Relaxed structures from a DFT study of Ta on Zn's site in MgZn3Se4 (P-43m)

They can include metastable forms and reference structures, such as a clean host or a free molecule. Learned potentials proposed many of the starting structures, and made any amorphous part.

A periodic cell (Mg6Se24TaZn17, charge +1, net moment 2 μB), relaxed in DD-RSH-CAM:
48
Lattice="-5.7376 -5.7376 5.7376 -5.7376 5.7376 5.7376 -5.7376 0 -11.4751" pbc="T T T"
Se -7.244 1.427 -7.168
Zn -8.558 -2.836 -5.778
Mg -5.706 -0.024 -5.713
Zn -8.658 2.902 -5.697
Se -9.975 -4.308 -4.304
Se -7.188 -1.466 -4.273
Se -10.027 1.45 -4.271
Ta -11.479 -2.867 -2.867
Zn -8.552 0.044 -2.9
Zn -2.87 -0.011 -2.869
Zn -11.476 2.874 -2.869
Se -7.184 -4.276 -1.465
Se -4.278 -1.455 -1.455
Se -12.925 1.452 -1.466
Se -7.189 1.471 -1.456
Se -10.016 4.271 -1.462
Se -9.97 -1.436 -1.435
Zn -8.552 -2.91 0.046
Mg -11.481 0.028 0.03
Mg -5.74 -0.003 -0.006
Zn -8.602 2.87 0.003
Se -10.013 -4.278 1.464
Se -12.925 -1.468 1.452
Se -7.193 -1.451 1.466
Se -10.004 1.465 1.461
Se -4.293 1.462 1.464
Se -7.2 4.282 1.456
Zn -2.92 -0.045 2.828
Zn -11.465 -2.872 2.872
Zn -5.749 -2.872 2.865
Zn -14.296 -0.044 2.909
Zn -8.607 0 2.868
Zn -11.451 2.869 2.875
Zn -5.763 2.868 2.862
Se -7.202 -4.278 4.272
Se -4.291 -1.468 4.287
Se -10.023 -1.449 4.272
Se -7.21 1.464 4.275
Se -4.291 4.273 4.274
Zn -8.662 -2.91 5.689
Mg -11.476 -0.003 5.744
Mg -5.735 0.028 5.709
Zn -8.613 2.87 5.732
Mg -5.773 5.714 5.715
Se -7.248 -1.436 7.173
Se -10.026 1.471 7.193
Se -7.2 4.27 7.2
Zn -8.663 0.045 8.637

A periodic cell (Mg6Se24TaZn17, net moment 3 μB), relaxed in DD-RSH-CAM:
48
Lattice="-5.7376 -5.7376 5.7376 -5.7376 5.7376 5.7376 -5.7376 0 -11.4751" pbc="T T T"
Se -7.22 1.496 -7.221
Zn -8.522 -2.807 -5.843
Mg -5.76 0.023 -5.77
Zn -8.638 2.852 -5.744
Se -9.761 -4.52 -4.53
Se -7.192 -1.451 -4.29
Se -10.022 1.426 -4.294
Se -12.965 -1.488 -4.23
Ta -11.261 -3.108 -3.105
Zn -8.623 -0.019 -2.86
Zn -2.872 -0.023 -2.883
Zn -5.712 2.818 -2.877
Zn -11.459 2.856 -2.915
Se -7.196 -4.279 -1.468
Se -10.059 -1.476 -1.472
Se -4.287 -1.476 -1.474
Se -7.206 1.444 -1.469
Se -12.908 1.451 -1.518
Se -10.033 4.264 -1.464
Zn -8.621 -2.864 -0.017
Mg -11.504 -0.012 -0.013
Mg -5.755 -0.025 -0.018
Zn -8.621 2.849 -0.009
Se -10.002 -4.305 1.437
Se -12.901 -1.529 1.444
Se -10.029 1.438 1.444
Se -4.296 1.431 1.432
Se -7.205 4.253 1.447
Se -7.214 -1.468 1.451
Se -1.484 -1.467 1.461
Zn -5.754 2.821 2.845
Zn -11.474 2.855 2.845
Zn -5.757 -2.878 2.858
Zn -14.251 -0.109 2.914
Zn -8.624 -0.012 2.864
Zn -2.888 0.01 2.872
Se -4.305 4.234 4.243
Se -7.226 -4.274 4.266
Se -10.032 -1.471 4.272
Se -4.307 -1.455 4.268
Se -7.213 1.435 4.279
Zn -8.626 -2.862 5.746
Mg -11.486 -0.012 5.736
Zn -8.62 2.855 5.73
Mg -5.803 5.667 5.661
Mg -5.78 -0.036 5.763
Se -10.038 1.458 7.191
Zn -8.642 -0.005 8.606

A periodic cell (Mg6Se24TaZn17, charge -1, net moment 2 μB), relaxed in DD-RSH-CAM with forces of up to 0.25 eV/Å left:
48
Lattice="-5.7376 -5.7376 5.7376 -5.7376 5.7376 5.7376 -5.7376 0 -11.4751" pbc="T T T"
Se -7.298 1.454 -7.141
Mg -5.74 -0.003 -5.763
Mg -11.47 -5.672 -5.735
Zn -8.682 -2.774 -5.69
Zn -8.752 2.842 -5.662
Se -7.193 -1.41 -4.263
Se -10.085 -4.19 -4.205
Se -10.117 1.403 -4.201
Zn -2.854 -0.037 -2.92
Zn -8.554 0.05 -2.856
Zn -11.559 2.895 -2.845
Ta -11.655 -2.592 -2.729
Zn -13.531 -0.779 -2.053
Se -4.286 -1.451 -1.498
Se -7.175 1.502 -1.453
Se -10.027 4.299 -1.489
Se -9.83 -1.424 -1.36
Se -13.018 1.62 -1.386
Mg -11.587 -0.079 -0.153
Zn -8.488 -2.933 0.041
Mg -5.733 -0.002 -0.02
Zn -8.653 2.862 -0.013
Se -10.017 -4.279 1.437
Se -1.465 -1.433 1.409
Se -10.086 1.416 1.381
Se -4.268 1.469 1.417
Se -7.192 4.282 1.377
Se -13.002 -1.463 1.464
Se -7.174 -1.44 1.469
Zn -5.647 -2.905 2.768
Zn -11.494 -2.842 2.821
Zn -8.634 0.034 2.818
Zn -2.881 -0.028 2.828
Zn -11.462 2.859 2.83
Zn -5.739 2.894 2.816
Zn -14.356 0.038 2.86
Se -7.168 -4.308 4.171
Se -10.043 -1.442 4.21
Se -7.249 1.531 4.206
Se -4.319 -1.41 4.255
Se -12.877 1.431 4.261
Se -4.374 4.252 4.328
Zn -8.634 -2.943 5.563
Mg -5.792 0.072 5.645
Mg -11.371 0.059 5.78
Zn -8.692 2.84 5.771
Se -7.313 -1.433 6.931
Se -9.9 1.395 7.272

A periodic cell (Mg6Se24TaZn17, charge -2, net moment 1 μB), relaxed in DD-RSH-CAM with forces of up to 0.13 eV/Å left:
48
Lattice="-5.7376 -5.7376 5.7376 -5.7376 5.7376 5.7376 -5.7376 0 -11.4751" pbc="T T T"
Se -7.19 1.531 -7.266
Se -10.022 -1.394 -7.184
Zn -8.604 2.964 -5.811
Mg -11.425 -5.69 -5.733
Zn -8.616 -2.772 -5.664
Mg -5.792 0.05 -5.748
Mg -11.452 0.031 -5.634
Se -10.032 1.674 -4.325
Se -10.032 -4.21 -4.212
Se -7.187 -1.376 -4.216
Se -4.316 1.414 -4.198
Zn -9.507 -0.65 -3.588
Zn -5.737 -2.849 -2.876
Ta -11.468 -2.316 -2.853
Zn -2.87 -0.077 -2.869
Zn -11.476 2.993 -2.869
Zn -5.86 2.85 -2.819
Zn -13.445 -0.654 -2.147
Se -7.335 1.398 -1.568
Se -4.297 -1.459 -1.423
Se -12.924 1.678 -1.416
Se -10.005 4.346 -1.413
Se -9.814 -1.501 -1.113
Mg -11.513 0.027 -0.105
Mg -5.866 0.04 -0.087
Zn -8.557 2.824 -0.052
Zn -8.466 -3.052 0.184
Se -1.472 -1.393 1.412
Se -4.352 1.416 1.432
Se -10.028 1.471 1.445
Se -7.182 4.277 1.422
Se -7.152 -1.457 1.513
Se -12.935 -1.399 1.451
Zn -5.614 -2.886 2.821
Zn -2.879 0.011 2.848
Zn -14.337 0.012 2.886
Zn -8.61 0.025 2.867
Zn -5.74 2.886 2.871
Se -7.162 -4.321 4.197
Se -10.063 -1.456 4.227
Se -12.862 1.417 4.302
Se -7.191 1.473 4.288
Zn -8.742 -3.046 5.56
Mg -11.352 0.041 5.825
Zn -8.658 2.825 5.787
Se -7.39 -1.508 6.864
Se -9.88 1.399 7.304
Se -10.03 -1.379 9.951

A periodic cell (Mg6Se24TaZn17, charge -3, net moment 2 μB), relaxed in DD-RSH-CAM:
48
Lattice="-5.7376 -5.7376 5.7376 -5.7376 5.7376 5.7376 -5.7376 0 -11.4751" pbc="T T T"
Se -7.193 1.533 -7.258
Se -10.027 -1.372 -7.167
Mg -5.793 0.058 -5.755
Zn -8.59 3.007 -5.845
Mg -11.417 -5.672 -5.718
Zn -8.635 -2.74 -5.622
Mg -11.46 -0.045 -5.51
Se -10.041 1.738 -4.35
Se -10.042 -4.196 -4.202
Se -7.173 -1.354 -4.191
Se -4.301 1.395 -4.191
Zn -9.51 -0.595 -3.526
Zn -2.87 -0.106 -2.872
Zn -5.876 2.847 -2.856
Zn -11.478 3.028 -2.868
Ta -11.476 -2.278 -2.834
Zn -13.455 -0.595 -2.202
Se -7.326 1.399 -1.568
Se -4.293 -1.488 -1.424
Se -12.92 1.747 -1.388
Se -9.985 4.374 -1.419
Se -9.734 -1.58 -1.097
Mg -11.513 -0.06 -0.242
Mg -5.872 0.015 -0.089
Zn -8.582 2.813 -0.064
Zn -8.418 -3.062 0.218
Se -12.928 -1.381 1.44
Se -1.491 -1.365 1.414
Se -10.05 1.434 1.403
Se -4.372 1.411 1.411
Se -7.185 4.245 1.418
Se -7.119 -1.455 1.559
Zn -11.47 2.866 2.838
Zn -5.594 -2.884 2.858
Zn -8.614 0.04 2.863
Zn -2.891 0.046 2.865
Zn -14.333 0.054 2.857
Zn -5.744 2.861 2.889
Se -7.166 -4.346 4.18
Se -10.09 -1.46 4.183
Se -12.828 1.401 4.314
Se -7.176 1.436 4.321
Zn -8.757 -3.047 5.511
Mg -11.338 0.011 5.829
Zn -8.636 2.818 5.793
Se -7.468 -1.576 6.862
Se -9.887 1.405 7.302
Se -10.055 -1.359 9.93

A periodic cell (Mg6Se24TaZn17, charge -1, net moment 4 μB), relaxed in DD-RSH-CAM:
48
Lattice="-5.7376 -5.7376 5.7376 -5.7376 5.7376 5.7376 -5.7376 0 -11.4751" pbc="T T T"
Zn -8.583 0.016 -8.603
Se -10 -1.45 -7.209
Se -7.246 1.47 -7.142
Mg -5.737 0.019 -5.761
Mg -11.459 -5.652 -5.683
Zn -8.664 -2.851 -5.671
Zn -8.705 2.8 -5.685
Se -7.178 -1.445 -4.272
Se -10.106 -4.151 -4.168
Se -10.083 1.38 -4.203
Zn -2.867 -0.056 -2.891
Zn -11.515 2.885 -2.859
Ta -11.718 -2.473 -2.801
Zn -8.568 -0.022 -2.823
Zn -13.871 -0.471 -2.5
Se -4.28 -1.477 -1.452
Se -7.173 1.484 -1.466
Se -10.021 4.298 -1.485
Se -12.948 1.536 -1.391
Se -9.841 -1.472 -1.311
Mg -11.515 -0.074 -0.077
Mg -5.741 -0.007 -0.005
Zn -8.635 2.864 -0.028
Zn -8.483 -2.922 0.087
Se -13.022 -1.449 1.435
Se -1.459 -1.441 1.44
Se -10.046 1.441 1.412
Se -4.276 1.466 1.434
Se -7.194 4.286 1.39
Se -10.009 -4.293 1.464
Se -7.128 -1.456 1.521
Zn -5.635 -2.929 2.827
Zn -11.525 -2.846 2.787
Zn -8.609 0.022 2.836
Zn -5.739 2.904 2.819
Zn -14.376 0.073 2.851
Zn -11.464 2.857 2.856
Se -7.173 -4.327 4.202
Se -10.084 -1.438 4.176
Se -7.228 1.529 4.222
Se -12.885 1.434 4.286
Se -4.347 4.252 4.343
Zn -8.716 -2.968 5.522
Mg -5.744 0.062 5.623
Mg -11.38 0.044 5.777
Zn -8.66 2.823 5.802
Se -7.387 -1.401 6.815
Se -9.892 1.359 7.301

A periodic cell (Mg6Se24TaZn17, charge -2, net moment 3 μB), relaxed in DD-RSH-CAM with forces of up to 0.10 eV/Å left:
48
Lattice="-5.7376 -5.7376 5.7376 -5.7376 5.7376 5.7376 -5.7376 0 -11.4751" pbc="T T T"
Se -7.341 1.469 -7.232
Mg -5.768 0.082 -5.848
Mg -11.453 -5.628 -5.685
Zn -8.741 2.824 -5.716
Zn -8.68 -2.768 -5.648
Se -7.146 -1.374 -4.289
Se -10.078 -4.147 -4.155
Se -10.142 1.418 -4.221
Zn -2.874 -0.052 -2.931
Zn -8.537 0.086 -2.914
Zn -11.568 2.925 -2.839
Ta -11.501 -2.459 -2.558
Zn -13.539 -0.767 -2.129
Se -4.299 -1.467 -1.499
Se -7.165 1.532 -1.481
Se -10.021 4.325 -1.495
Se -13.021 1.668 -1.38
Se -9.604 -1.344 -1.246
Mg -11.633 -0.184 -0.282
Mg -5.786 -0.025 -0.044
Zn -8.68 2.852 -0.032
Zn -8.401 -2.972 0.08
Se -10.118 1.385 1.332
Se -10.013 -4.278 1.422
Se -1.49 -1.413 1.408
Se -4.337 1.446 1.402
Se -7.206 4.261 1.378
Se -13.023 -1.476 1.455
Se -7.129 -1.456 1.534
Zn -5.629 -2.935 2.834
Zn -11.489 -2.813 2.793
Zn -8.648 0.048 2.794
Zn -2.937 -0.025 2.844
Zn -14.355 0.063 2.83
Zn -11.455 2.852 2.791
Zn -5.747 2.886 2.843
Se -7.193 -4.344 4.177
Se -10.042 -1.438 4.193
Se -7.258 1.503 4.228
Se -4.348 -1.414 4.302
Se -12.84 1.411 4.252
Se -4.38 4.284 4.322
Zn -8.673 -2.965 5.567
Mg -5.876 -0.007 5.73
Mg -11.363 0.03 5.786
Zn -8.69 2.839 5.776
Se -7.318 -1.593 6.965
Se -9.902 1.385 7.276
